At the PET-OMat-S (machine-learned potential) level, columbite titanium(IV) oxide (+2.4% biaxial strain parallel to (010), zero out-of-plane strain) shows a strain energy per atom of 18.00 meV/atom and a mean in-plane stress σ∥ (positive = tensile) of 10.95 GPa.

According to DFT (PBEsol), Li2SbNbO6 (space group R-3, No. 148) (ε_[11-20] = -1%, uniaxial) has a strain energy per atom of 0.720 meV/atom and a uniaxial stress σ (positive in tension) of -2.209 GPa.

According to DFT (PBE), the silver gold nitride AgAu2N (space group P4/mmm, No. 123) (+0.5% (001) biaxial strain) (remark: doubtful: it includes the strain energy of another functional's geometry) has a strain energy per atom of -4.399 meV/atom.

According to MACE-MPA-0+D3(BJ) (machine-learned potential), Ga4AsSb3 (space group R3m, No. 160) (+1.5% (0001) biaxial strain) has a strain energy per atom of 4.380 meV/atom and a mean in-plane stress σ∥ (positive = tensile) of 1.677 GPa.

According to MACE-MPA-0 (machine-learned potential), Cu3In2AlO6 (space group C2/m) (+1.5% biaxial strain in the (010) plane) has a strain energy per atom of 5.052 meV/atom and a mean in-plane stress σ∥ (positive = tensile) of 4.097 GPa.

According to MACE-MPA-0 (machine-learned potential), a two-dimensional (2D) nanosheet of V2O2ClBr (isotropic in-plane strain of +1.6%) has a strain energy per atom of 4.902 meV/atom and an average in-plane stress (tensile positive) of 2.165 N/m.

At the PET-MAD-S 1.6 (machine-learned potential) level, HfTeF2 (space group P4/mmm, No. 123) (+2% biaxial strain parallel to (001), zero out-of-plane strain) shows a strain energy per atom of 13.03 meV/atom and a mean in-plane stress σ∥ (positive = tensile) of 4.137 GPa.

At the DFT (PBE) level, W2S3Se (space group P3m1, No. 156) (+3% [11-20] uniaxial strain, lateral dimensions fixed) (remark: doubtful: it includes the strain energy of another functional's geometry) shows a strain energy per atom of -1.937 meV/atom.

At the Tersoff (force field) level, SiGe7 (space group P-43m, No. 215) (+0.8% (111) biaxial strain) shows a strain energy per atom of 1.648 meV/atom and a mean in-plane stress σ∥ (positive = tensile) of 1.463 GPa.

At the PET-OMat-S (machine-learned potential) level, Ba2SrTi3O9 (space group P4mm) (-2.4% biaxial strain in the (001) plane, other dimensions held) shows a strain energy per atom of 18.93 meV/atom and a mean in-plane stress σ∥ (positive = tensile) of -10.29 GPa.

According to MACE-MPA-0 (machine-learned potential), a two-dimensional (2D) nanosheet of MoTaS2Se2 (isotropic in-plane strain of +2%) has a strain energy per atom of 8.524 meV/atom and an average in-plane stress (tensile positive) of 2.089 N/m.

At the PBE+D4 level, wurtzite aluminium antimonide (space group P6_3mc, No. 186) (-2.4% (0001) biaxial strain) shows a strain energy per atom of 13.16 meV/atom and a mean in-plane stress σ∥ (positive = tensile) of -3.121 GPa.

According to PET-OMat-S (machine-learned potential), the ruthenium cobalt nickel silicide RuCoNi2Si8 (space group P2/m, No. 10) (+1.2% (001) biaxial strain) has a strain energy per atom of 2.727 meV/atom and a mean in-plane stress σ∥ (positive = tensile) of 2.655 GPa.

According to MACE-MPA-0 (machine-learned potential), ThCr2Si2-type Ni2BaAs2 (+0.75% (001) biaxial strain) has a strain energy per atom of 0.552 meV/atom and a mean in-plane stress σ∥ (positive = tensile) of 0.592 GPa.

At the DFT (PBEsol) level, a sheet of HfSnS2Te2 (+3% uniaxial strain in its plane, at right angles to a shortest lattice vector, other dimensions held) (remark: doubtful) shows a strain energy per atom of 5.735 meV/atom.

At the PET-OMat-S (machine-learned potential) level, Mn9InGa2 (space group P-62m) (-1% biaxial strain in the (0001) plane) shows a strain energy per atom of 1.659 meV/atom and a mean in-plane stress σ∥ (positive = tensile) of -2.141 GPa.

According to MACE-MPA-0 (machine-learned potential), IrPt7Si8 (space group Pm) (+3% biaxial strain in the (100) plane, other dimensions held) has a strain energy per atom of 33.81 meV/atom and a mean in-plane stress σ∥ (positive = tensile) of 10.77 GPa.

According to PET-OMat-S (machine-learned potential), the barium calcium titanium oxide BaCa2Ti3O9 (space group Cmmm, No. 65) (+1% (100) biaxial strain) has a strain energy per atom of 2.493 meV/atom and a mean in-plane stress σ∥ (positive = tensile) of 3.211 GPa.

According to MACE-MPA-0 (machine-learned potential), the zirconium titanium nitride ZrTi3N4 (space group R-3m, No. 166) (+1.6% (0001) biaxial strain) has a strain energy per atom of 7.119 meV/atom and a mean in-plane stress σ∥ (positive = tensile) of 6.857 GPa.

According to r2SCAN+D3(BJ), SnGeSSe3 (space group P3m1) (-1% uniaxial strain along [1-100]) has a strain energy per atom of 0.898 meV/atom and a uniaxial stress σ (positive in tension) of -1.163 GPa.

At the DFT (PBEsol) level, the barium zirconium tin oxide Ba2ZrSnO6 (space group P4/mmm, No. 123) (+1.2% (001) biaxial strain) shows a strain energy per atom of 3.861 meV/atom and a mean in-plane stress σ∥ (positive = tensile) of 3.801 GPa.

At the SevenNet-0 (machine-learned potential) level, the cadmium mercury telluride Cd3HgTe4 (space group Pm, No. 6) (ε_[010] = -3%, uniaxial) shows a strain energy per atom of 2.822 meV/atom and a uniaxial stress σ (positive in tension) of -0.785 GPa.

At the PBE+D3(BJ) level, HfSSe (space group P3m1) (+3.6% shear strain between [11-20] and [1-100]) shows a strain energy per atom of 4.995 meV/atom and a τ_shear of 1.922 GPa.

According to DFT (PBE), the lithium niobium bismuth oxide Li2NbBiO6 (space group R-3, No. 148) (+4.5% (0001) biaxial strain) has a strain energy per atom of 23.36 meV/atom and a mean in-plane stress σ∥ (positive = tensile) of 6.559 GPa.